According to r2SCAN+rVV10, the Sr-Au-Ga compound Sr$_{6}$Au$_{2}$Ga (Fmmm) has a worst-axis ρ$_{0λ}$ of 60.2 ×10⁻¹⁶ Ω m².
At the HSE06 level, the point defect Sr$_\text{i}$ in strontium magnesium silicide (SrMgSi) (Pnma) (remark: further charges may be stable) shows a (2+/+) CTL above the VBM of 0.32 eV, a (2+/+) CTL below the CBM of 0.03 eV, a (+/0) CTL above the VBM of 0.35 eV and a (+/0) CTL below the CBM of 0.00 eV.
At the r²SCAN level, CCa$_{4}$N$_{4}$ (Pnma) shows a hole–LO-phonon Fröhlich coupling α$_{h}$ of 6.27.
According to HSE06, rubidium lithium cerium sulfide (Rb$_{4}$LiCe$_{3}$S$_{8}$) (R-3m) has a calculated band gap E$_{g}$ of 1.1 eV.
According to r²SCAN, amorphous Al0.7Si0.3O0.37N0.86 on 4H-SiC (remark: a learned potential made the glass) has a density of the dielectric of 2.993 g cm⁻³ and an electronic dielectric constant of the gate insulator of 3.777.
According to r²SCAN, the Fe-V-Ga compound Fe$_{2}$VGa (P4/mmm) has a mean spins by Hirshfeld partitioning (Fe) of 2.11 μB.
At the r²SCAN level, the Ni-Au compound NiAu$_{2}$ (I4/mmm) shows an absolute value of the nuclear quadrupole coupling constant of gold of 35.2 MHz and a maximum gold nuclear quadrupole resonance (NQR) frequency of 17.7 MHz.
According to HSE06 + SOC, holes in BaNbO2N (P4mm) has a maximum power factor divided by relaxation time at 300 K of 58 ×10¹⁰ W/(m K² s), a maximum power factor divided by relaxation time at 600 K of 120 ×10¹⁰ W/(m K² s) and a maximum power factor divided by relaxation time at 900 K of 140 ×10¹⁰ W/(m K² s).
According to r2SCAN+U, barium chromium plutonium oxide (Ba$_{3}$Cr$_{2}$PuO$_{9}$) (P-3m1) has an E$_{hull}$ of 44 meV atom⁻¹.
At the r2SCAN + SOC level, the Ni-Rh-Pt compound NiRhPt$_{6}$ (P4/mmm) shows a nickel orbital moment m$_{orb}$ for S ∥ c of 0.037 μB, a rhodium orbital moment m$_{orb}$ for S ∥ c of 0.009 μB, an orbital magnetic moment of nickel with spins along [110] of -0.016 μB and an orbital magnetic moment of rhodium with spins along [110] of 0.034 μB.
According to r²SCAN, strontium gold zinc germanide (Sr$_{2}$AuZn$_{4}$Ge$_{3}$) (P-4m2) has a V$_{zz}$ at the Au nucleus of -9.06 ×10²¹ V/m² and an EFG asymmetry (Au) of 0.00.
At the HSE06 + SOC level, holes in zinc titanium oxide (ZnTiO$_{3}$) (R-3c) shows a maximum power factor divided by relaxation time at 300 K of 19 ×10¹⁰ W/(m K² s), a maximum power factor divided by relaxation time at 600 K of 55 ×10¹⁰ W/(m K² s) and a maximum power factor divided by relaxation time at 900 K of 82 ×10¹⁰ W/(m K² s).